Simulation summary

[DFT-HSE06] YAl3N4 (Cm): calculated least direct gap = 4.29 eV, calculated band gap with spin-orbit coupling = 3.72 eV, density = 3.86 g/cm³, energy above competing phases = 273 meV/atom
[DFT-r2SCAN] monoclinic Y-Cu-Ga compound Y₃Cu₂Ga (P2₁/m, monoclinic), NM calculation: volume = 22.2 Å³ per atom
[r2SCAN+rVV10] cubic scandium lead carbide (Sc₃PbC) (Pm3̄m, cubic): bulk modulus = 106 GPa
[r2SCAN+rVV10] CaAl2O4 (P21): shear modulus = 50 GPa, Young's modulus = 125 GPa
[DFT-r2SCAN] orthorhombic Cu₂CdSiTeS₃ (Pmn2₁, orthorhombic): calculated least direct gap = 1.02 eV
[DFT-r2SCAN] (0 0 1) orthorhombic Mg-Ag compound MgAg₂ surface (Cmcm, orthorhombic): surface energy = 0.89 J/m²
[r2SCANh, of the electrons alone, at long wavelengths] Bi2(SeO3)2(SeO4) (C2/c): birefringence = 0.170, refractive index = 1.954
[phonons alone in r2SCAN, at 300 K] fluorite-type CoSi2 (Fm-3m): mean free path of electrons at 300 K in r2SCAN = 11.0 nm